Simulation summary

tetragonal AgPtCu [P4/nmm, tetragonal] was studied in optB88-vdW, where its formation energy from the elements equals -0.06 eV per atom.
Within PBEsol, rhombohedral K4ZnSb2 [R-3m, rhombohedral] ((10-10) plane strained biaxially by -1%) (remark: without LO-TO splitting) is found to have a highest phonon wavenumber at q = 0 (without LO–TO splitting) of 286 cm-1.